{"formula": "(101) surface of α-cristobalite SiO2 with 4.9 Q³ silanols per nm²", "case": "reaction O-Zr(C5H5)(NMe2)2* + H2 → O-ZrH(C5H5)(NMe2)* + HNMe2 (co-reactant's ligand exchange; following O-H* + ZrCp(NMe2)3 → O-Zr(C5H5)(NMe2)2* + HNMe2; the grafted Zr is bonded to one O of the surface), 1.63 nm² supercell", "xc": "HSE06-D3(BJ)//r2SCAN+rVV10", "remark": "r2SCAN+rVV10 missed its lab check on barriers; includes a rearrangement after desorption", "overall energy barrier including desorption (largest rise from any state to a subsequent one) [eV]": 1.01}
{"formula": "chlorine in-diffusion at Ti(0001)", "case": "θ_Cl = 1.9 atoms/nm², lowest surface minimum → lowest subsurface minimum ≤ 2.15 Å deep", "xc": "rev-vdW-DF2", "remark": "not checked against measurements; magnetic, but relaxed without spin", "overall energy barrier without zero-point correction [eV]": 3.21, "ZPE(TS) − ZPE(IS) [eV]": 0, "pre-exponential factor at 300 °C [s⁻¹]": 1.7e+12}
{"formula": "O in-diffusion at the Mo/Si-terminated tetragonal MoSi2(110) surface", "case": "oxygen at 1.9 atoms per nm², moving from its lowest energy minimum at depths up to 2.15 Å to its lowest at depths of 2.15 to 4.3 Å", "xc": "r2SCAN+rVV10 on rescaled rev-vdW-DF2 geometries", "remark": "not checked against measurements; a host atom moved far off its site", "overall energy barrier without zero-point correction [eV]": 2.57}
{"formula": "outward hopping of H at the Sc termination of ScSi(010)", "case": "axes c < a < b, the most weakly bound atom of an adsorbed layer of 10.3 H atoms/nm² (6 per cell), with the others left on the surface, from its most stable site up to 2.15 Å deep to that on the surface", "xc": "rev-vdW-DF2", "remark": "not checked against measurements", "overall energy barrier without zero-point correction [eV]": 0.44, "ZPE(TS) − ZPE(IS) [eV]": -0.01, "pre-exponential factor at 300 °C [s⁻¹]": 9e+12}
{"formula": "amorphous Si2N2O with 1.7 NH2, 3.4 OH and 3.4 NH per nm²", "case": "etch step (*N)(*O)2Si(NH2) + HF(g) + NH3(g) → (*N)(*O)SiF(NH2) + *OH + NH3(g) (HF breaking the Si-O back bond, with NH3 as the proton's relay), at the Si that starts bonded to O at 1.63, O at 1.64, N at 1.71 and N at 1.72 Å, whose 1.63 Å bond breaks, 1.18 nm² cell", "xc": "RPBE//r2SCAN+rVV10", "remark": "r2SCAN+rVV10 missed its lab check on barriers; a better way to the gas may need less; a higher saddle may lie on the way; a proton is already shared or passed in the adsorbed state; its edge-sharing tetrahedra may be unusually reactive; one patch of a glass that a learned potential made; one site of one small amorphous model; other bonds change too; the saddle covers only a later part of the step; the surface is metastable, as it has a lower form", "overall energy barrier (largest increase from any state to a subsequent one, including desorption) [eV]": 1.29}
{"formula": "hydroxylated monoclinic HfO2(-111), with 2.3 terminal OH and 2.3 bridging OH per nm²", "case": "reaction O-H* + ZrBr4 → O-ZrBr3* + HBr (first ligand exchange), 1.31 nm² cell", "xc": "RPBE//r2SCAN+rVV10", "remark": "r2SCAN+rVV10 missed its lab check on barriers; a barrierless path may exist; a higher saddle may lie on the way; a lower path may exist; other bonds change too; the path ends above the lowest product, and the step's own rise may be far lower", "overall energy barrier including desorption (largest rise from any state to a subsequent one) [eV]": 0.64}
{"formula": "YF3(010) facet", "case": "ligand transfer F* + Sn(acac)2 → acac* + SnF(acac), which hands acac to a top Y atom (originally bonded to 8 F), 1.66 nm² surface cell", "xc": "r2SCAN+rVV10", "remark": "this method missed its lab check on barriers; a lower path may exist; a more strongly bound state lies off this path", "overall barrier including desorption (largest rise from any state to a later one) [eV]": 1.39}
{"formula": "Ru(10-10) at a terrace loading of 1.1 Cl/nm²", "case": "etch step *RuCl2 + *Cl → RuCl3(g) (the Ru is an adatom, and takes Cl from the terrace), 0.92 nm² surface cell", "xc": "r2SCAN+rVV10", "remark": "not checked against measurements; its electronic state is in doubt; r2SCAN+rVV10's magnetism here may be an artefact; the open-shell product is less sure", "overall barrier including desorption (largest rise from any state to a later one) [eV]": 7.30}
{"formula": "inward diffusion of F at the Ru/Si-terminated CsCl-type RuSi(110) surface", "case": "1.4 F atoms/nm², from its most stable site up to 2.15 Å deep to that 2.15 to 4.3 Å deep", "xc": "rev-vdW-DF2", "remark": "not checked against measurements; the shallow and deep sites lie at nearly one depth; a host atom moved far off its site; metastable, as a structure with a displaced host atom lies lower", "overall energy barrier without zero-point correction [eV]": 0.04}
{"formula": "N in-diffusion at Ir(211) (stepped surface)", "case": "weakest-bound of 7 N adatoms per supercell (9.6 atoms/nm²), from its preferred subsurface site in the top 2.15 Å to its preferred site 2.15 to 4.3 Å below the surface, others still adsorbed", "xc": "rev-vdW-DF2", "remark": "not checked against measurements", "overall energy barrier without zero-point correction [eV]": 1.84, "ZPE(TS) − ZPE(IS) [eV]": -0.04, "pre-exponential factor at 300 °C [s⁻¹]": 9.6e+12}
{"formula": "outward nitrogen transport at the (100)-oriented copper surface", "case": "θ_N = 5.1 nm⁻² (3 atoms/cell), least-bound atom, IS: lowest minimum at depth 2.15–4.3 Å, FS: lowest subsurface minimum at depth ≤ 2.15 Å, rest of the adlayer still adsorbed", "xc": "BEEF-vdW on rescaled rev-vdW-DF2 geometries", "remark": "not checked against measurements", "overall energy barrier without zero-point correction [eV]": 0.96}
{"formula": "outward diffusion of B at the Rh(100) surface", "case": "1.7 B atoms/nm², from its most stable site up to 2.15 Å deep to that on the surface", "xc": "RPBE on rescaled rev-vdW-DF2 geometries", "remark": "not checked against measurements", "overall energy barrier without zero-point correction [eV]": 0.28}
{"formula": "ZrF4(100) in the β phase", "case": "ligand transfer F* + CH3COOH → CH3COO* + HF, which hands CH3COO to a top Zr atom (originally bonded to 6 F), 1.54 nm² surface cell", "xc": "ωB97M-V//r2SCAN+rVV10", "remark": "r2SCAN+rVV10 missed its lab check on barriers; a lower path may exist; the product has a lower form", "overall barrier including desorption (largest rise from any state to a later one) [eV]": 1.90}
{"formula": "Si(100)-2×1 with both atoms of every dimer capped by a single H", "case": "reaction Si-H* + Sb(OEt)3 → Si-Sb(OEt)2* + EtOH (ligand exchange on a hydrogen-ended surface), 1.18 nm² surface cell", "xc": "rev-vdW-DF2//r2SCAN+rVV10", "remark": "not checked against measurements; includes a rearrangement after desorption", "overall energy barrier including desorption (largest rise from any state to a later one) [eV]": 0.80}
{"formula": "fluorinated monoclinic ZrO2(-111), with 18.0 F per nm²", "case": "ligand transfer F* + Ga(CH3)3 → CH3* + GaF(CH3)2, which hands CH3 to a top Zr atom (originally bonded to 5 F and 3 O), 1.33 nm² cell", "xc": "RPBE//r2SCAN+rVV10", "remark": "r2SCAN+rVV10 missed its lab check on barriers; a lower path may exist; a more strongly bound state lies off this path; the starting site has a lower form; the surface is metastable, as it has a lower form", "overall barrier including desorption (largest rise from any state to a later one) [eV]": 1.14}